DFT results

r2SCAN+rVV10 run on CdSb2 [Pna21, No. 33] finished: electron density of states mass = 0.26 m_e, effective density of conduction states at 300 K = 3.4e+18 per cm³, distance to the next conduction band = 0.00 eV, hole mass = 0.51 m_e, hole density of states mass = 0.95 m_e, effective density of valence states at 300 K = 2.3e+19 per cm³
r²SCAN run on Sc6PoO12 [R-3, No. 148] finished: electron density of states mass = 4.3 m_e, effective density of conduction states at 300 K = 2.2e+20 per cm³, distance to the next conduction band = 2.59 eV, hole mass = 2.9 m_e, hole density of states mass = 3.4 m_e, effective density of valence states at 300 K = 1.6e+20 per cm³
r2SCAN+rVV10 run on RbBaVS4 [P21/m] finished: electron density of states mass = 3.5 m_e, effective density of conduction states at 300 K = 1.7e+20 per cm³, distance to the next conduction band = 0.05 eV, hole mass = 1.6 m_e, hole density of states mass = 3.6 m_e, effective density of valence states at 300 K = 1.7e+20 per cm³
r²SCAN run on Rb2LiRh3F12 [R-3m, No. 166] finished: electron density of states mass = 19 m_e, effective density of conduction states at 300 K = 2.1e+21 per cm³, distance to the next conduction band = 0.00 eV, hole mass = 11 m_e, hole density of states mass = 13 m_e, effective density of valence states at 300 K = 1.2e+21 per cm³